## P on W's site in free-standing monolayer 2H-WS2
HSE06 results
remark: such sites, shapes and spins missed their lab check
nearest-neighbor distance of the P atom (to S) in the -1 charge state: 2.21 angstrom
Bader charge of the P atom in charge state -1: 0.82 e